## Y$_6$Al$_2$O (space group Fm-3m)
r²SCAN results
square root of the per-axis mean-square displacement (MSD) of Y at 298 K: 0.102 Å
square root of the per-axis mean-square displacement (MSD) of Al at 298 K: 0.101 Å
square root of the per-axis mean-square displacement (MSD) of O at 298 K: 0.093 Å

## CdInPSe (space group R3m)
r2SCAN+rVV10 results
square root of the per-axis mean-square displacement (MSD) of Cd at 298 K: 0.137 Å
square root of the per-axis mean-square displacement (MSD) of In at 298 K: 0.111 Å
square root of the per-axis mean-square displacement (MSD) of P at 298 K: 0.106 Å
square root of the per-axis mean-square displacement (MSD) of Se at 298 K: 0.119 Å

## beta-K2SO4-type Tl$_2$SeO$_4$
r²SCAN results
square root of the per-axis mean-square displacement (MSD) of Tl at 298 K: 0.204 Å
square root of the per-axis mean-square displacement (MSD) of Se at 298 K: 0.157 Å
square root of the per-axis mean-square displacement (MSD) of O at 298 K: 0.246 Å

## Rb$_2$PtH$_4$ (space group P4$_2$/mnm)
r²SCAN results
square root of the per-axis mean-square displacement (MSD) of Rb at 298 K: 0.170 Å
square root of the per-axis mean-square displacement (MSD) of Pt at 298 K: 0.145 Å
square root of the per-axis mean-square displacement (MSD) of H at 298 K: 0.216 Å